- hexagonal Au2TiMgSi2 in P-6m2, no. 187, with the lattice vectors of MgScAu2Si2: PBEsol DOS near E_F (about ±0.2 eV) 0.437 states/eV per atom, spin polarization near the Fermi level 23.36 %, max. atomic spin moment m_s 0.223 μB
- rhombohedral GaGeSb2 in R-3m, no. 166: WC DOS near E_F (about ±0.2 eV) 0.510 states/eV per atom, average electron speed at the Fermi level 11.08 10⁵ m/s
- trigonal Ta2HfS5Se in P3m1, no. 156: rVV10 DOS near E_F (about ±0.2 eV) 0.492 states/eV per atom, G_H 27.93 GPa, E_VRH 69.07 GPa, C11 140.3 GPa, C12 32.73 GPa, C13 12.84 GPa
- SrCr2C2 in I4/mmm, +1% biaxial strain in the (001) plane: PBEsol DOS near E_F (about ±0.2 eV) 0.884 states/eV per atom, max. atomic spin moment m_s 0.000 μB, total energy per atom referenced to zero strain 2.023 meV atom⁻¹, average of the two in-plane principal stresses (tension taken as positive) 2.693 GPa
- cubic Pd7Ti in Fm-3m, no. 225: r²SCAN DOS near E_F (about ±0.2 eV) 1.002 states/eV per atom
- rhombohedral Sn2AsTe in R-3m, no. 166: PBEsol DOS near E_F (about ±0.2 eV) 0.564 states/eV per atom, Drude ħω_p (rms average over x, y and z) 6.835 eV, in-plane Drude plasma frequency 7.123 eV, ω_p ∥ c 6.218 eV, bulk resistivity × MFP, directional mean 9.706 10⁻¹⁶ Ω m², resistivity–mean free path product in the basal plane 9.037 10⁻¹⁶ Ω m²
- tetragonal GaPtMg2Sr in I4mm, no. 107: MS2 DOS near E_F (about ±0.2 eV) 0.519 states/eV per atom
- rhombohedral Sc3C2 in R-3m, no. 166, with the lattice vectors of Sc3N2: SCAN DOS near E_F (about ±0.2 eV) 0.429 states/eV per atom